Formula, Symmetry, Case, Theory, Remark, Result
Mg3Y3Rh2Zn, #157, "neutral interstitial O atom, 27 atoms per supercell", PBEsol, -, D(E) averaged from about 0.4 eV below to about 0.4 eV above EF 0.597 states/eV per atom
Ta2W2MoRu5, P2/m, "Co substituting for Ru (next to 2 Mo, 5 Ru, 2 Ta and 4 W), 1 in 15", r²SCAN, -, D(E) averaged from about 0.4 eV below to about 0.4 eV above EF 0.581 states/eV per atom
W5Al2C3, #166, -, r²SCAN, doubtful: the cell's symmetry or starting geometry may have kept it from a lower structure, D(E) averaged from about 0.4 eV below to about 0.4 eV above EF 0.626 states/eV per atom
BaNb4O6, #65, "C replacing O (4-fold site), 1 of 18 replaced", r²SCAN, -, D(E) averaged from about 0.4 eV below to about 0.4 eV above EF 0.282 states/eV per atom
In6As5Sb, #2, "Ge replacing As (site 2 of 3), 1 of 10 replaced", PBEsol, -, D(E) averaged from about 0.4 eV below to about 0.4 eV above EF 0.490 states/eV per atom
La4PoTe3, #221, -, LAK, -, D(E) averaged from about 0.4 eV below to about 0.4 eV above EF 0.635 states/eV per atom
Hf4ZnGeC2, P-6m2, -, HSE12s, -, D(E) averaged from about 0.4 eV below to about 0.4 eV above EF 0.311 states/eV per atom
Pt9Sn2Sb, #123, "neutral Sn self-interstitial, 24 atoms per supercell", HSE06, -, D(E) averaged from about 0.4 eV below to about 0.4 eV above EF 0.407 states/eV per atom
D022 NbPd3, I4/mmm, -, rMS-RPBEl, -, D(E) averaged from about 0.4 eV below to about 0.4 eV above EF 0.481 states/eV per atom
Pt9Zn2Sn, P4/mmm, "Au substituting for Pt (site 1 of 4), 1 in 18", r²SCAN, -, D(E) averaged from about 0.4 eV below to about 0.4 eV above EF 0.622 states/eV per atom
Ta2Fe3Co, #194, -, LDA, -, D(E) averaged from about 0.4 eV below to about 0.4 eV above EF 1.400 states/eV per atom; spin polarization around the Fermi energy -6.98 %; largest local magnetic moment (spin contribution) 1.354 μB
TiPd2, #139, "Fe replacing Pd, 1 of 18 replaced", r²SCAN, -, D(E) averaged from about 0.4 eV below to about 0.4 eV above EF 0.639 states/eV per atom; spin polarization around the Fermi energy -9.31 %; net μ_spin per cell 2.871 μB; largest local magnetic moment (spin contribution) 3.075 μB